DFT results

PBEsol ΔSCF on HSE06 geometries run on orthorhombic Hf0.5Zr0.5O2(100) on amorphous SiO2, Zr atom (bonded to 6 O at 1.97 to 2.23 Å; 2.4 Å from the defect's centre; 3.8 Å into the orthorhombic Hf0.5Zr0.5O2 from the interface) at an O vacancy (charge +2; 5.9 Å into the orthorhombic Hf0.5Zr0.5O2 from the interface) in a stack (remark: atoms' shifts narrowly missed their lab check; one small model of the interface; the alloy is an ordered stand-in) finished: core-level Zr 3d binding-energy shift (relative to the same atom without the defect) = 0.18 eV, initial-state part of the Zr 3d shift (relative to the same atom without the defect) = 0.16 eV, final-state (screening) part of the Zr 3d shift (relative to the same atom without the defect) = 0.02 eV
HSE06 on r2SCAN geometries run on amorphous In-Ga-Zn oxide (In:Ga:Zn = 2:3:1), O atom (bonded to 1 In and 2 Ga; to 3 In and 1 Ga without the defect; 2.57 Å from the defect) at interstitial H (charge -1; as H on metal; nearest metals In at 1.8 Å, Ga at 1.9 Å, In at 2.5 Å, Zn at 2.6 Å and In at 3.2 Å) (remark: such values missed their lab check; a learned potential made the glass; usually not the lowest form at this charge) finished: quadrupole coupling C_Q of ¹⁷O = -4.09 MHz
r2SCAN meta-GGA run on AlSb (F-43m) with C on 3.12% of the Sb sites (5.4×10²⁰ cm⁻³), periodic array of neutral dopants, at the undoped r2SCAN+rVV10 lattice, site symmetry -43m (remark: not checked against measurements) finished: mean nearest-neighbor distance of C = 2.046 Å, displacement of C from the lattice site = 0.00 Å, mean nearest-neighbor distance of the replaced atom in the undoped host = 2.667 Å
optB88-vdW//rev-vdW-DF2 run on ZrF2/D0_23-ZrAl3(110) (Al-terminated) (remark: the same calculation in rev-vdW-DF2 missed its lab check) finished: formation energy (against Zr(s), HF(g) and H2(g)) = -4.27 eV